We ran r²SCAN+rVV10 on charge-compensated Lu-doped tetragonal HfO₂ (P42/nmc) with Lu on 6.25% of cation sites and vacancies on 1.56% of O sites (polar-phase (111) in-plane lattice, ε_∥ = 0%, this phase in its lowest-energy epitaxial orientation, single quasirandom Hf₃₀Lu₂O₆₃ supercell) (remark: the tetragonal cell is distorted, and is tetragonal only on average) and found that its average Z*_Born(Lu) is 3.91 e, its average Z*_Born(Hf) is 5.21 e and its average Z*_Born(O) is -2.61 e.